Calculated properties

PtHfIrO6 [Pmn21] by r²SCAN (remark: the magnetic order is undecided) -> maximum local magnetic moment 0.26 μB, net magnetization 0.03 T, spin polarization ratio at the Fermi energy (absolute value) 1 %, energy advantage of parallel spin alignment over the best alternative arrangement 1 meV per magnetic atom
Hf2Ga2N [P63/mmc] by r²SCAN -> formation enthalpy -0.7 eV per atom
Cu5TeS4 [R-3m] by r2SCAN+rVV10 -> ρ_calc 5.32 g/cm³, decomposition energy (negative if stable) 17 meV per atom, total DOS at the Fermi energy 0.54 per eV per atom
ScSnSbS5 [P21/m] by PET-MAD, harmonic, on a structure that the potential relaxed and DFT didn't -> wavenumber of the lowest-lying q = 0 optical phonon computed with an ML potential (negative for an unstable mode) 15 cm^-1, ML-potential frequency of the top Gamma-point phonon excluding the LO shift 359 cm^-1, lowest cell-doubling zone-boundary phonon frequency (MLIP, imaginary modes shown as negative) 7 cm^-1, imaginary soft-mode frequency from an ML potential (most negative value, 0 if none) 0 cm^-1, maximum phonon frequency (machine-learning potential) 368 cm^-1, ⟨ωph⟩ (ML potential) 200 cm^-1
RuIrTeO6 [P21] by r2SCAN+rVV10 -> maximum local magnetic moment 0.83 μB, net magnetization 0.00 T, spin polarization ratio at the Fermi energy (absolute value) 0.00 %
CuFeInO4 [Cm] by r2SCAN+U -> ρ_calc 6.04 g/cm³, decomposition energy (negative if stable) 42 meV per atom
SrZrSi [Pmmn] by r²SCAN -> cell volume per atom 28 A^3/atom
Nb6C [P21/m] by r²SCAN -> formation enthalpy -0.2 eV per atom
LaSc2NbS6 [P21/c] by r2SCAN+rVV10 -> cell volume per atom 21 A^3/atom
NaPb [R-3m] by r2SCAN+rVV10 -> magnetic moment per atom 0.0 Bohr magnetons per atom
GeMoO4 [Pc] by r²SCAN -> cell volume per atom 10 A^3/atom
(0001) Fe2MoO6 surface [R3m] by r2SCAN+U -> E_surf 0.5 J/m²
MgCu2Ag [P4mm] by r²SCAN -> formation enthalpy 0.0 eV per atom
Cu8P7 [P-3m1], treated as non-magnetic by r2SCAN+rVV10 -> ρ_calc 5.47 g/cm³, atomization energy per atom 3.86 eV per atom, total DOS at the Fermi energy 0.435 per eV per atom
Ta3B [Pmc21] by r²SCAN -> formation enthalpy -0.4 eV per atom
SrPrMn2As2N [I4mm] by r²SCAN -> ρ_calc 5.70 g/cm³, decomposition energy (negative if stable) 94 meV per atom, total DOS at the Fermi energy 0.17 per eV per atom
LiMgSc5V2N8 [R3m] by r2SCAN+DMFT at 600 K with a fixed double counting -> relative DMFT spectral weight of the magnetic ions at the poorer gap edge (taken as 0 for no gap or a gap set by a wide band) 0.00 %
MnRuCuAl2 [I4mm] by r²SCAN -> magnetic moment per atom 0.0 Bohr magnetons per atom
As2Se3 [R-3m] by r2SCAN+D4 -> ρ_calc 5.53 g/cm³, decomposition energy (negative if stable) 43 meV per atom [experimental value: As2Se3 (amorphous, glass): density = 4.69 g/cm³]
Zn3BN3 [P-6] by r²SCAN -> ρ_calc 4.98 g/cm³, decomposition energy (negative if stable) 62 meV per atom, atomization energy per atom 3.92 eV per atom
Ba2BiCoO5 [Pnma] by r2SCAN+U -> formation enthalpy -2.1 eV per atom
sellaite (magnesium fluoride) by diffusion Monte Carlo on cohesion (with LDA's fixed nodes, against r2SCAN) -> DMC correction to the cohesive energy -0.02 eV per atom
Ta3Mo3C [P21/m] by r²SCAN -> cell volume per atom 15 A^3/atom
NiPt [Pmma] by r²SCAN -> ρ_calc 16.01 g/cm³, decomposition energy (negative if stable) 20 meV per atom, atomization energy per atom 5.28 eV per atom, total DOS at the Fermi energy 0.90 per eV per atom